First-principles data

According to HSE, monoclinic BaCuB₂O₅ (space group #5) has an ε(0) of 8. In experiments on it, the static permittivity is 7.3 (ceramic, microwave frequency).
According to r²SCAN+rVV10, CsCl-type CsBr (space group Pm-3m) has an ε(0) of 6. Experimentally, it has a static permittivity of 6.38 (CsCl structure, 298 K, at 1.6 kHz).
At the B3LYP level, orthorhombic BaTm₂ZnO₅ (space group #62) shows an ε(0) of 20. As measured, it has a static permittivity of 16.1 (at 9.9 GHz).
At the r²SCAN level, Ca₃Al₂Si₃O₁₂ garnet shows an ε(0) of 9. When it is measured, the static permittivity is 7.6 (grossularite garnet).
According to r²SCAN+D3, diamond-cubic Ge (space group Fd-3m) has an ε(0) of 17. Experimentally, it has a static permittivity of 16 (n-type).
According to r²SCAN, rock-salt RbI (space group Fm-3m) has an ε(0) of 5. Experiment gives RbI (Fm-3m) a static permittivity of 5 (NaCl structure, 350 K).
According to RPBE, zabuyelite (Li₂CO₃) has an ε(0) of 6. Measurements on it find a static permittivity of 4.9 (291 K, at 0.2 MHz).
According to PBE+D3, Ag2MoO4 (space group Fd-3m) (remark: D3 may have made this false) has an ε(0) of 11. As measured, Ag2MoO4 (Fd-3m) has a static permittivity of 8.08 (ceramic, microwave, sintered at 450 C).